[DFT (LDA)] KI (Pm-3m), +2.4% biaxial strain in the (110) plane: hole mass (harmonic mean over directions) = 0.784 m_e, energy relative to the unstrained cell = 3.695 meV/atom, mean in-plane stress, positive in tension = 0.652 GPa
[DFT-PBE] rock-salt muriate of potash (Fm-3m, cubic): hole mass (harmonic mean over directions) = 1.792 m_e
[DFT (LDA)] indium monochloride, atomically thin sheet: hole mass (harmonic mean over directions) = 0.621 m_e, mean in-plane Young's modulus of the sheet = 11.89 N/m
[GFN1-xTB (tight binding)] WSSe (Cm, monoclinic), +3% uniaxial strain along [010], other dimensions held: hole mass (harmonic mean over directions) = 0.610 m_e, energy relative to the unstrained cell = 8.958 meV/atom, uniaxial stress, positive in tension = 5.146 GPa
[DFT-r2SCAN] NaAsNF (R3m): hole mass (harmonic mean over directions) = 1.299 m_e
[DFT (LDA)] Mo₂S₃Se (P-3m1, trigonal), +2% biaxial strain in the (0001) plane: hole mass (harmonic mean over directions) = 0.677 m_e, energy relative to the unstrained cell = 12.15 meV/atom, mean in-plane stress, positive in tension = 5.264 GPa
[DFT-PBE] BaGa2O4 (Cc): hole mass (harmonic mean over directions) = 1.412 m_e
[DFT-PBEsol] Pb₂HfTiO₆ (R3m, rhombohedral), +1.5% biaxial strain in the (11-20) plane, other dimensions held: hole mass (harmonic mean over directions) = 0.655 m_e, energy relative to the unstrained cell = 4.974 meV/atom, mean in-plane stress, positive in tension = 4.265 GPa
[DFT-PBEsol] Ag₃Cu₅O₄ (Cm, monoclinic) (remark: doubtful): hole mass (harmonic mean over directions) = 0.641 m_e
[LDA (VWN)] Sn₃S₅Se (P3m1, trigonal): hole mass (harmonic mean over directions) = 0.540 m_e
[DFT-r2SCAN] InSc₂BN₄ (Cm, monoclinic), +1.5% biaxial strain in the (010) plane (remark: doubtful): hole mass (harmonic mean over directions) = 0.339 m_e
[DFT-PBEsol] Y₂ScInN₄ (R3m, rhombohedral), -2.4% biaxial strain in the (11-20) plane: hole mass (harmonic mean over directions) = 0.421 m_e, energy relative to the unstrained cell = 18.83 meV/atom, mean in-plane stress, positive in tension = -9.773 GPa